Calculated properties

Calculations on ScCrB4 (space group Pbam) with r²SCAN yield a modulus of rigidity of 215 GPa, a Young's modulus E of 485 GPa, a Poisson's ratio σ of 0.13, a density of 4.32 g/cc, a modulus of hydrostatic compression of 216 GPa and a universal elastic anisotropy (A_U) of 0.08.
With r²SCAN, we obtain for AlTi4N2S (space group P-6m2, no. 187) an optical reflectivity R at 450 nm of 51 %, an optical reflectivity R at 550 nm of 55 %, an optical reflectivity R at 633 nm of 53 % and an optical reflectivity R at 650 nm of 53 %.
With r²SCAN, we obtain for MnRh2IrS8 (space group P2/m, no. 10) an abs(m_spin) on Mn (SOC) of 0.82 μB.
With r²SCAN, we obtain for LuHPo (space group P-6m2) a Lu-site V_zz of 4.76 ×10²¹ V/m², a η of the EFG at Lu of 0.00, a magnitude of C_Q(Lu) of 402 MHz, a max. NQR freq. (Lu) of 86.1 MHz, a H-site V_zz of -0.34 ×10²¹ V/m² and a η of the EFG at H of 0.00.
With r²SCAN, we obtain for VCuGaAl (space group Pmmm, no. 47) a DOS at E_F of 0.29 per eV per atom.
With r²SCAN+rVV10, we obtain for the 151Eu Mössbauer spectrum of EuPSe3 (space group P2_1/c, no. 14) a δ_IS (Eu, rel. to EuF3) of -12.8 mm/s, an e²qQ for Eu of -5.12 mm/s, a Eu-site V_zz of -4.07 ×10²¹ V/m² and a η of the EFG at Eu of 0.70.
With r²SCAN, we obtain for Y5Cu4Au (space group P4/mmm, no. 123) a λ_dip (reflectance) of 410 nm and a minimum reflectance of the dip of 29 %.
With r²SCAN+rVV10, we obtain for Na2AgPbCl6 (space group R3) a calculated energy band gap of 0.00 eV.
Calculations on Mg3RhIn3 (space group P63/mmc) with r²SCAN yield a calculated energy band gap of 0.00 eV.
Calculations on Nb5Ru6Pd (space group Immm) with r²SCAN yield a 4d-projected local density of states at the Fermi level per eV per niobium atom of 0.80, a 4d-projected local density of states at the Fermi level per eV per ruthenium atom of 0.57 and a 4d-projected local density of states at the Fermi level per eV per palladium atom of 0.29.
Calculations on La8CoNiRu2 (space group P2/m, no. 10) with r²SCAN yield a Co-site V_zz of -4.24 ×10²¹ V/m², a η of the EFG at Co of 0.35, a magnitude of C_Q(Co) of 43.1 MHz, a max. NQR freq. (Co) of 9.11 MHz, a Ni-site V_zz of 3.76 ×10²¹ V/m² and a η of the EFG at Ni of 0.86.
Calculations on CdZnO2 (space group Pc) with r²SCAN yield an effective mass m_n* for electrons 21° away from the a axis of 0.14 m₀ and a m_e* perpendicular to that axis of 0.17 m₀.
Calculations on Mg6Zn5In (space group P2/m, no. 10) with r²SCAN yield an elastic constant C11 of 100 GPa, an elastic constant C12 of 51.2 GPa, an elastic constant C13 of 13.2 GPa, an elastic constant C22 of 58.0 GPa, an elastic constant C23 of 52.0 GPa and an elastic constant C33 of 99.5 GPa.
With r²SCAN+rVV10, we obtain for CsSnSb (space group P6_3mc, no. 186) a calculated lowest direct energy gap with spin–orbit effects of 0.41 eV.
With r²SCAN+rVV10, we obtain for C6H10N3O11P2Tb (space group C2/c, no. 15) a VB1–VB2 splitting of 0.00 eV.
Calculations on PdH2S4O14 (space group P21/c) with r²SCAN+rVV10 yield a number of electrons in occupied 2p states per O atom of 4.7 and an occupied O 2p band centre relative to the VBM of -4.05 eV.
With r²SCAN, we obtain for Mg2NbPt9 (space group P4/mmm, no. 123) a Mg-site V_zz of 0.10 ×10²¹ V/m², a η of the EFG at Mg of 0.00, a magnitude of C_Q(Mg) of 0.465 MHz, a max. NQR freq. (Mg) of 0.139 MHz, a Nb-site V_zz of -0.86 ×10²¹ V/m² and a η of the EFG at Nb of 0.00.
Calculations on Pt2CuAl (space group P4/mmm, no. 123) with r²SCAN yield a DOS at E_F of 0.18 per eV per atom.
Calculations on K2Os3NbO12 (space group C2) with r²SCAN yield a K-site V_zz of -0.86 ×10²¹ V/m², a η of the EFG at K of 0.83, a magnitude of C_Q(K) of 1.25 MHz, a max. NQR freq. (K) of 0.694 MHz, a Nb-site V_zz of -4.10 ×10²¹ V/m² and a η of the EFG at Nb of 0.97.
With r²SCAN, we obtain for BaGa2Si2 (space group Pnma, no. 62) an average Ba Bader charge of 1.29 e, an average Ga Bader charge of 0.01 e and an average Si Bader charge of -0.66 e.
Calculations on germanium diphosphide (space group Pbam, no. 55) with r²SCAN+rVV10 yield a ΔH_f of -0.01 eV atom⁻¹.
Calculations on MnAs4 (space group C2/m, no. 12) with r²SCAN yield an average Mn Bader charge of 0.92 e and an average As Bader charge of -0.23 e.
Calculations on BaAu2Al3 (space group Cmcm) with r²SCAN yield an ε_2^inter(3 eV) of 14 and an ε_2^inter(5 eV) of 4.8.
Calculations on Ti3NbZn4 (space group Pmmm, no. 47) with r²SCAN yield a volume per atom of 15.4 Å3/atom.
With r²SCAN, we obtain for Hf2Rh2Ag (space group P4/mbm, no. 127) a real dielectric function ε_1(633 nm) of 1.2 and an imaginary part of the dielectric constant at a wavelength of 633 nm of 15.
Calculations on EuIrGe2 (space group Cmcm, no. 63) with r²SCAN yield an elastic constant C44 of 38.0 GPa, an elastic constant C55 of 22.0 GPa and an elastic constant C66 of 29.7 GPa.
With r²SCAN, we obtain for Th3WN6 (space group Cmc2_1, no. 36) an electron effective mass along a of 1.4 m₀, an electron effective mass along c of 2.5 m₀ and an electron effective mass along b of 2.8 m₀.
With r²SCAN, we obtain for Ni2RhPt8 (space group P-1) an average Bader volume per Ni atom of 10.1 Å³, an average Bader volume per Rh atom of 13.6 Å³ and an average Bader volume per Pt atom of 15.8 Å³.
With r²SCAN+rVV10, we obtain for Cs2Pa2S5 (space group Cmce) an effective DOS N_v (T = 300 K) of 1.2e+20 cm⁻³, a splitting between the top valence band and the next same-spin band of 0.11 eV and an absolute VBM↑–VBM↓ separation of 1.69 eV.
Calculations on Pd5SnSb (space group P4/mmm, no. 123) with r²SCAN yield an average Bader volume per Pd atom of 17.4 Å³, an average Bader volume per Sn atom of 15.9 Å³ and an average Bader volume per Sb atom of 18.7 Å³.
With r²SCAN+rVV10, we obtain for PbMgCdCl6 (space group P-31c, no. 163) a VB1–VB2 splitting of 0.35 eV.
With r²SCAN+U, we obtain for BaEr2NiO5 (space group Immm, no. 71) (remark: 4f levels left out) a calculated direct gap E_g^dir of 3.21 eV.